Computed values

Cu, at 1.5 GPa / LAK / density of states within about 0.2 eV of the Fermi energy 0.288 states/eV per atom / average Fermi velocity 11.48 10⁵ m/s